Computed values

formula, system, theory, remark, result
α-cristobalite SiO2(101) with 4.9 single silanols per nm², "reaction O-Si(SiCl3)Cl2* + glycol → O-Si(SiCl3)Cl(OCH2CH2OH)* + HCl (co-reactant's ligand exchange; following O-H* + Si2Cl6 → O-Si(SiCl3)Cl2* + HCl; the grafted Si is bonded to one O of the surface; SiCl3 = trichlorosilyl), 1.63 nm² cell", r2SCAN+rVV10, -, slab HOMO energy vs. vacuum before reaction -7.78 eV; slab LUMO energy relative to vacuum before the reaction step -1.76 eV; change in outward dipole moment per cell from the initial surface to the transition state 0.20 e Å; net Hirshfeld charge on the reacting Si centre at the saddle point 0.38 e
"Si(110), with one H on each top Si atom", "etch step (*Si)(*SiH)2SiI + HI(g) → (*Si)(*SiH)SiI2 + *SiH2 (HI breaking the Si-Si chain bond), 1.25 nm² cell", r2SCAN+rVV10, "its k-points omit Γ, so the gap may be too wide", slab HOMO energy vs. vacuum before the reaction step -5.46 eV; lowest unoccupied level of the slab relative to the vacuum level before reaction -3.39 eV
"NH2/NH-terminated β-Si3N4(0001) (6.0 and 6.0 nm⁻², respectively)", "reaction N-SiH(NH2)2* + NH3 → N-Si(NH2)3* + H2 (co-reactant's ligand exchange; following N-H* + SiH2Cl2 → N-SiH2Cl* + HCl and then N-SiH2Cl* + NH3 → N-SiH2(NH2)* + HCl and then N-SiH2(NH2)* + NH3 → N-SiH(NH2)2* + H2; the grafted Si is bonded to one NH of the surface), 1.50 nm² supercell", r2SCAN+rVV10, -, "E_HOMO (slab, vs. vacuum, after reaction, any gas product removed) -4.41 eV; energy of the slab's lowest unoccupied state relative to the vacuum level after reaction and removal of any gas-phase product -0.74 eV; outward dipole of the supercell after the reaction and removal of any gaseous by-product, minus that of the pre-reaction surface 0.14 e Å"
Ge(100)-2×1 with the dangling bond of every dimer atom saturated by one H, "etch step (*Ge)2(*GeH)Ge(NH2) + HCl(g) → (*Ge)2GeCl(NH2) + *GeH2 (HCl breaking the Ge-Ge dimer bond), 1.28 nm² surface cell", r2SCAN+rVV10, "its k-points omit Γ, so the gap may be too wide", slab HOMO energy vs. vacuum before the reaction step -4.74 eV; lowest unoccupied level of the slab relative to the vacuum level before reaction -3.35 eV